Simulation summary

We ran r2SCAN on K₂AsF₅ (Cmcm) and found that its ΔEf is -2.7 eV/atom.
We ran optB86b-vdW on indium antimonate (InSbO₄) (P2₁/c) and found that its ΔEf is -1.6 eV/atom.
When Ca₈H (Fm3̄m) is calculated with r2SCAN, the ΔEf is -0.1 eV/atom.
We ran PBE on BaRh₂B₂ (I4/mmm) and found that its ΔEf is -0.5 eV/atom.